Q: What does DFT (LDA) give for W substituting for Zr (12-fold site) in Zr3Cu4Si4 (C2/m) (1 in 9) (remark: doubtful: it includes the strain energy of another functional's geometry)?
A: The ΔE_sub is 2.7 eV.

Task: estimate the DFT-PBEsol result for an iodine-for-tellurium substitution (ITe) (next to 3 Ge and 3 Te) in GeSb2Te4 (R-3m, no. 166) (1 in 16).
Answer: ΔE_sub -0.4 eV

Q: What does MACE-MPA-0 (machine-learned potential) give for Nb substituting for Mo (site 2 of 2) in TaMo3Se8 (Imm2) (1 in 6) (remark: doubtful: it includes the strain energy of another functional's geometry)?
A: The ΔE_sub is -0.4 eV.

Task: estimate the DFT-PBEsol result for a platinum-for-gold substitution (PtAu) in AuCu4Sn3 (Pmm2, no. 25) (1 in 4).
Answer: ΔE_sub 0.2 eV